First-principles data

CuBC4N4 (P-43m, No. 215), -4.5% uniaxial strain along [001], other dimensions held
functional: DFT-HSE06
minimum optical phonon frequency ω_min at the Γ point (imaginary modes negative): 58.81 1/cm